WMo2Cr (space group F-43m) by r2SCAN meta-GGA (remark: doubtful) → maximum atom-resolved spin moment 1.012 μB
Han purple (BaCuSi2O6) (space group I4/mmm) by AM05+U → maximum atom-resolved spin moment 0.639 μB
Mg4Sc5Ni (space group P4/mmm) by MS-B86bl (remark: doubtful: a missing or small moment may come from starting with too little spin, or none) → maximum atom-resolved spin moment 0.012 μB
(100) Cs2MoOF5 surface (space group I4mm), 6.4 Å thick layer by r2SCAN meta-GGA → maximum atom-resolved spin moment 0.534 μB
CaMg2MnSe4 (space group Fmmm) by r²SCAN+rVV10 → maximum atom-resolved spin moment 4.471 μB
(11-20) BaIr surface (space group R-3m), 4.4 Å thick layer by DFT (PBEsol) → maximum atom-resolved spin moment 0.000 μB
(11-20) VCoSi surface (space group R-3m), 7.5 Å thick layer by GAM (remark: doubtful) → maximum atom-resolved spin moment 2.258 μB
Ca2RuAgO6 (space group R3), v_{Ca}^0 defect (site 2 of 2), 40-atom supercell by r2SCAN meta-GGA (remark: doubtful: the run may have ended in a false, metastable or unconverged electronic or spin state) → maximum atom-resolved spin moment 0.745 μB